DFT results

Within DFT (r2SCAN), PrCuGe2 in Cmcm is found to have a mean Bader basin volume (Pr) of 21.0 Å³, a mean Bader basin volume (Cu) of 14.6 Å³ and a mean Bader basin volume (Ge) of 21.3 Å³.
Within DFT (r2SCAN), FeSeS in P2_13 is found to have a mean Bader basin volume (Fe) of 9.8 Å³, a mean Bader basin volume (Se) of 17.6 Å³ and a mean Bader basin volume (S) of 16.3 Å³.
Within r²SCAN+rVV10, Rb8As2Te in Immm is found to have a mean Bader basin volume (Rb) of 31.5 Å³, a mean Bader basin volume (As) of 59.5 Å³ and a mean Bader basin volume (Te) of 65.4 Å³.
Within DFT (r2SCAN), Y3MnNi8 in R3m is found to have a mean Bader basin volume (Y) of 14.1 Å³, a mean Bader basin volume (Mn) of 13.9 Å³ and a mean Bader basin volume (Ni) of 14.5 Å³.